Simulation summary

At the r²SCAN level, Zr4SiC2Sb (P-6m2) shows an unscreened free-electron (Drude) plasma energy of 4.55 eV, a lowest bare plasma energy over all polarisations of 3.30 eV, a lowest volume plasmon energy Ep of 18.38 eV, an αs (opaque sample) of 44 %, a daylight transmission at 10 nm thickness of 28 % and a hyperbolic spectral bandwidth Δ(ħω) of 0.00 eV.

According to r²SCAN, Sr₂CaMg₆ (P6/mmm) has an unscreened free-electron (Drude) plasma energy of 3.98 eV, a lowest bare plasma energy over all polarisations of 3.67 eV, a lowest volume plasmon energy Ep of 9.71 eV, a plasmonic figure of merit −ε′/ε″ at 633 nm of 1.3, an αs (opaque sample) of 24 % and a daylight transmission at 10 nm thickness of 45 %.

At the r²SCAN level, SrMg₂Ga₄ (Immm) shows an unscreened free-electron (Drude) plasma energy of 4.94 eV, a lowest bare plasma energy over all polarisations of 4.02 eV, a lowest volume plasmon energy Ep of 12.47 eV, an αs (opaque sample) of 44 %, a daylight transmission at 10 nm thickness of 23 % and a hyperbolic spectral bandwidth Δ(ħω) of 0.00 eV.

According to r²SCAN, Ca2YGa6 (P6/mmm) has an unscreened free-electron (Drude) plasma energy of 3.56 eV, a lowest volume plasmon energy Ep of 13.44 eV, a plasmonic figure of merit −ε′/ε″ at 633 nm of 0.04, an αs (opaque sample) of 51 %, a daylight transmission at 10 nm thickness of 34 % and a hyperbolic spectral bandwidth Δ(ħω) of 0.00 eV.

According to r²SCAN, SrAl₃ (P6₃/mmc) has an unscreened free-electron (Drude) plasma energy of 4.97 eV, a lowest bare plasma energy over all polarisations of 3.64 eV, a lowest volume plasmon energy Ep of 12.30 eV, a plasmonic figure of merit −ε′/ε″ at 633 nm of 0.18, an αs (opaque sample) of 38 % and a daylight transmission at 10 nm thickness of 25 %.

At the r²SCAN level, TbCo2B2 (I4/mmm) shows an unscreened free-electron (Drude) plasma energy of 4.33 eV, a lowest bare plasma energy over all polarisations of 3.87 eV, a lowest volume plasmon energy Ep of 14.62 eV, an αs (opaque sample) of 47 %, a daylight transmission at 10 nm thickness of 30 % and a hyperbolic spectral bandwidth Δ(ħω) of 0.00 eV.

At the r²SCAN level, Zr₁₂Zn₃In (P4/mmm) shows an unscreened free-electron (Drude) plasma energy of 3.23 eV, a lowest volume plasmon energy Ep of 16.13 eV, a plasmonic figure of merit −ε′/ε″ at 633 nm of 0.24, an αs (opaque sample) of 37 %, a daylight transmission at 10 nm thickness of 23 % and a hyperbolic spectral bandwidth Δ(ħω) of 0.00 eV.

At the r²SCAN level, Cu₄AuZn₃ (Pmma) shows an unscreened free-electron (Drude) plasma energy of 7.46 eV, a lowest bare plasma energy over all polarisations of 7.36 eV, a lowest volume plasmon energy Ep of 11.23 eV, a plasmonic figure of merit −ε′/ε″ at 633 nm of 2.6, an αs (opaque sample) of 18 % and a daylight transmission at 10 nm thickness of 43 %.